First-principles data

Calculations on AgOZr3 (space group Pm-3m, No. 221) with DFT-r2SCAN yield a mean Bader charge on zirconium atoms of 1.10 e, a mean Bader charge on silver atoms of -1.69 e and a mean Bader charge on oxygen atoms of -1.60 e.

Calculations on Ca2Mn2N3 (space group C2/m, No. 12) with DFT-r2SCAN yield a mean Bader charge on calcium atoms of 1.42 e, a mean Bader charge on manganese atoms of 1.10 e and a mean Bader charge on nitrogen atoms of -1.68 e.